* triclinic Tl2HgUCl6 (P1): r2SCAN+U shifted to the HSE06 gap energy at which direct absorption first reaches 1 per micrometre 3.45 eV, calculated absorption onset energy minus bandgap 0.50 eV, energy at which direct absorption first reaches 10 per micrometre 5.06 eV, absorption coefficient at 589 nm from direct transitions 0.00 per μm, theoretical maximum power conversion efficiency of a 0.5 μm thick solar cell from direct absorption 0.9 %
* monoclinic CoFe(PO4)F (Cc): r2SCAN+U shifted to the HSE06 gap energy at which direct absorption first reaches 1 per micrometre 4.17 eV, calculated absorption onset energy minus bandgap 0.60 eV, energy at which direct absorption first reaches 10 per micrometre 6.51 eV, absorption coefficient at 589 nm from direct transitions 0.00 per μm, theoretical maximum power conversion efficiency of a 0.5 μm thick solar cell from direct absorption 0.2 %
* TlPt(SO4)2 (C2/m): r2SCAN shifted to the HSE06 gap energy at which direct absorption first reaches 1 per micrometre 2.92 eV, calculated absorption onset energy minus bandgap 0.15 eV, energy at which direct absorption first reaches 10 per micrometre 2.96 eV, absorption coefficient at 589 nm from direct transitions 0.00 per μm, theoretical maximum power conversion efficiency of a 0.5 μm thick solar cell from direct absorption 4.4 %
* monoclinic CoB2O4 (C2/c): r2SCAN+U shifted to the HSE06 gap energy at which direct absorption first reaches 1 per micrometre 4.28 eV, calculated absorption onset energy minus bandgap 0.03 eV, energy at which direct absorption first reaches 10 per micrometre 5.79 eV, absorption coefficient at 589 nm from direct transitions 0.00 per μm, theoretical maximum power conversion efficiency of a 0.5 μm thick solar cell from direct absorption 0.0 %
* orthorhombic K2NiMo2O8 (Cmce): r2SCAN+U shifted to the HSE06 gap energy at which direct absorption first reaches 1 per micrometre 4.78 eV, calculated absorption onset energy minus bandgap 0.01 eV, energy at which direct absorption first reaches 10 per micrometre 4.96 eV, absorption coefficient at 589 nm from direct transitions 0.00 per μm, theoretical maximum power conversion efficiency of a 0.5 μm thick solar cell from direct absorption 0.0 %
* monoclinic C10H20N2O6 (P21/c): r2SCAN+rVV10 shifted to the HSE06 gap energy at which direct absorption first reaches 1 per micrometre 6.21 eV, calculated absorption onset energy minus bandgap 0.84 eV, energy at which direct absorption first reaches 10 per micrometre 6.83 eV, absorption coefficient at 589 nm from direct transitions 0.00 per μm, theoretical maximum power conversion efficiency of a 0.5 μm thick solar cell from direct absorption 0.0 %
* RbHoMgBr6 (P-31c): r2SCAN+rVV10 shifted to the HSE06 gap (remark: 4f levels left out) energy at which direct absorption first reaches 1 per micrometre 5.72 eV, calculated absorption onset energy minus bandgap 0.03 eV, energy at which direct absorption first reaches 10 per micrometre 5.87 eV, absorption coefficient at 589 nm from direct transitions 0.00 per μm, theoretical maximum power conversion efficiency of a 0.5 μm thick solar cell from direct absorption 0.0 %
* Na3CeAc2S6 (C2/m): r2SCAN+rVV10 shifted to the HSE06 gap energy at which direct absorption first reaches 1 per micrometre 3.17 eV, calculated absorption onset energy minus bandgap 0.05 eV, energy at which direct absorption first reaches 10 per micrometre 5.46 eV, absorption coefficient at 589 nm from direct transitions 0.00 per μm, theoretical maximum power conversion efficiency of a 0.5 μm thick solar cell from direct absorption 1.6 %
* LiAgSnCl6 (P-31c): r2SCAN shifted to the HSE06 gap energy at which direct absorption first reaches 1 per micrometre 3.42 eV, calculated absorption onset energy minus bandgap 0.46 eV, energy at which direct absorption first reaches 10 per micrometre 3.53 eV, absorption coefficient at 589 nm from direct transitions 0.00 per μm, theoretical maximum power conversion efficiency of a 0.5 μm thick solar cell from direct absorption 1.8 %
* rhombohedral Na2ScGaBr6 (R3): r2SCAN+rVV10 shifted to the HSE06 gap energy at which direct absorption first reaches 1 per micrometre 3.50 eV, calculated absorption onset energy minus bandgap 0.12 eV, energy at which direct absorption first reaches 10 per micrometre 3.52 eV, absorption coefficient at 589 nm from direct transitions 0.00 per μm, theoretical maximum power conversion efficiency of a 0.5 μm thick solar cell from direct absorption 1.2 %
* triclinic C8H13BaCoNO10 (P-1): r2SCAN+U+rVV10 shifted to the HSE06 gap energy at which direct absorption first reaches 1 per micrometre 5.12 eV, calculated absorption onset energy minus bandgap 0.22 eV, energy at which direct absorption first reaches 10 per micrometre 6.52 eV, absorption coefficient at 589 nm from direct transitions 0.00 per μm, theoretical maximum power conversion efficiency of a 0.5 μm thick solar cell from direct absorption 0.0 %
* C3H7BaN3O3S3 (P21/c): r2SCAN+rVV10 shifted to the HSE06 gap energy at which direct absorption first reaches 1 per micrometre 3.66 eV, calculated absorption onset energy minus bandgap 0.07 eV, energy at which direct absorption first reaches 10 per micrometre 3.76 eV, absorption coefficient at 589 nm from direct transitions 0.00 per μm, theoretical maximum power conversion efficiency of a 0.5 μm thick solar cell from direct absorption 0.7 %